Computed values

| Compound | Space group | System | Functional | Result |
|---|---|---|---|---|
| beta-gallium oxide | - | interstitial As (As_{i}), q = +5 | HSE06 hybrid DFT | As–O distance to the 2 nearest O neighbors 1.82 Å; longitudinal force constant ΦL(As–O) for the 2 O atoms nearest to As 11.1 eV/Å²; interatomic distance r(As–O) to the 3rd through 6th closest O atoms 1.85 Å; As–O stretching force constant for the 3rd to 6th nearest O atoms 7.6 eV/Å² |
| monoclinic HfO2 | P21/c | As on Hf's site, charge +1 | r2SCAN meta-GGA | d(As–O) for the 7th nearest O atom 2.89 Å; spring constant along the line from arsenic to the 7th closest oxygen atom -1.6 eV/Å² |